[DFT-r2SCAN] GeSi2N4 (P21/m), (010) surface, 4.4 Å film: E_vac − E_CBM = 5.21 eV